Calculated properties

The (110) surface of CrPt5 [P4/mmm] (7.7 Å film) was studied in MGGAC, where its net magnetic moment equals 0.50 μB per atom.
Within MACE-MPA-0 (machine-learned potential), orthorhombic Pd₈AuSn₂ intermetallic [No. 71] is found to have a formation energy of -0.35 eV per atom.
Within r2SCAN meta-GGA, Y7RuO12 [P-1] (far pair) (remark: doubtful: the cells may differ in a second way, such as a distortion that only some of them made, so their differences needn't come from the stated change) is found to have an interaction energy of the pair (negative for attraction) of -0.464 eV.
Within SCAN+rVV10, a neutral N vacancy (site 3 of 6) in Ga5Al3N6As2 [P3m1] (48-atom cell, from the pure elements) (remark: doubtful: it includes the strain energy of another functional's geometry) is found to have a formation energy of 1.20 eV.
A neutral vacancy on the Se sublattice (site 3 of 3) in orthorhombic barium zinc selenide (Ba₂ZnSe₃) [No. 62] (48-atom cell) was studied in HSE06 hybrid DFT, where its mean outward shift of the defect site's first shell of neighbours equals -0.207 Å and its largest shift of a host atom equals 0.715 Å.
A 2D sheet of rhombohedral ordered Hf₀.₂₅Zr₀.₇₅S₂ [No. 166] (3 layers) was studied in HSE06+D3, where its theoretical band gap equals 1.83 eV.
Within rVV10, a 2D sheet of rhombohedral hafnium tin selenide (HfSn₂Se₆) [No. 148] (2 layers) is found to have an electron affinity of 5.91 eV.
A neutral In vacancy in GdCu4In [F-43m] (24-atom cell) was studied in DFT (PBEsol) (remark: doubtful), where its net spin moment of the cell equals 28.87 μB and its largest spin moment on one atom equals 6.828 μB.